Computed values

1. NbRu4TaTi2 in P4/mmm, Bi_Ta, 1/4 substitution: r2SCAN+SOC (remark: doubtful: it includes the strain energy of another functional's geometry) energy of substitution 2.26 eV
2. Al2Ga9InN12 in Cm: PBEsol atomic volume 11.5 Å³ per atom
3. O4Pb3Sn in I4mm, two-dimensional structure, layer number N = 1: r2SCAN+rVV10 calculated smallest valence-to-conduction band gap at the same k-point 2.948 eV
4. c-AsB, Te_As, dopant: Te, 6.25%: GFN1-xTB (tight binding) calculated widest band gap in the vicinity of the Fermi level 1.360 eV, calculated energy gap between occupied and unoccupied states 0.000 eV; vs experiment: undoped AsB (zincblende, F-43m): band gap = 1.82 eV
5. AlBP2 in C2/m, (100) surface, 5.9 Å film: PBEsol density of states within about 0.2 eV of the Fermi energy 0.250 states/eV per atom
6. tetradymite (Bi2STe2), two-dimensional structure, layer count 2: PBE+D3(BJ) electron affinity χ 4.50 eV
7. (10-10)-oriented Ga5InN6 surface in P31m, 4.9 Å slab: HSE06@PBE calculated smallest valence-to-conduction band gap at the same k-point 2.336 eV
8. In4PN3 in P-43m: PBE calculated band-gap energy 0.00 eV
9. (100)-oriented Cs5Sb3Sr2 surface in I4/mmm, 8.8 Å slab: PBEsol surface energy γ 0.30 J/m2
10. MoS8W3, two-dimensional structure: PBEsol electron affinity χ 3.91 eV
11. (11-20)-oriented CdTe2Zn surface in P3m1, 6.8 Å slab: HSE06@PBE IP 5.94 eV
12. tetragonal H2Ti, O_H, dopant: O, 25%: r2SCAN unit-cell edge length a 3.221 angstrom, c-axis lattice parameter 4.592 angstrom, average distance from the impurity site to the 10 nearest atoms 2.169 angstrom, change in average atomic volume 11.50 %
13. SiTa2 in I4/mcm: PBE density of states within about 0.4 eV of the Fermi energy 0.585 states/eV per atom
14. (001)-oriented NbO2 surface in C2/m, 6.3 Å slab: PBEsol WF 2.54 eV
15. spinel Al2CdS4 in Fd-3m: SCAN (remark: doubtful: it includes the strain energy of another functional's geometry) formation energy -1.16 eV/atom
16. (010)-oriented Cs4NiPdSb4 surface in C2/m, 11.3 Å slab: PBEsol (remark: doubtful: the cell's symmetry or starting geometry may have kept it from a lower structure) film thickness t from the outermost nuclear positions 10.21 angstrom
17. Ge4H, two-dimensional structure: HSE06 calculated smallest valence-to-conduction band gap at the same k-point 0.767 eV
18. NbO7Y3 in Cmcm: PBE (remark: doubtful) electron effective mass 1.02 m_e
19. CdCl2-type CoCl2 in R-3m, sheet, 4 layers: LDA (VWN) largest local magnetic moment (spin contribution) 2.486 μ_B
20. (110)-oriented CaH6OsSr surface in F-43m, 5.2 Å slab: r2SCAN film thickness t from the outermost nuclear positions 4.660 angstrom, shortest interatomic distance 1.706 angstrom
21. As3GaIn2 in Cc: WC (remark: doubtful: it includes the strain energy of another functional's geometry) formation energy -0.23 eV/atom
22. As3Nb5P3Ta in C2, S_P (next to 6 Nb), 1/9 substitution: PET-OMat-S (machine-learned potential) energy of substitution -0.06 eV
23. Ca3F8Sr in Pm-3m, O_F, dopant: O, 12.5%: PBEsol net spin magnetic moment per cell 1 μ_B, largest local magnetic moment (spin contribution) 0.826 μ_B
24. HfO4Ti in I-4m2, titanium-site vanadium, 1/5 substitution: HSE06 (remark: doubtful) calculated widest band gap in the vicinity of the Fermi level 2.728 eV; vs experiment: HfO4Ti (orthorhombic, Pbcn): optical gap = 3.42 eV (film, annealed, indirect allowed transition, XPS Hf:Ti 0.38:0.62, optical absorption)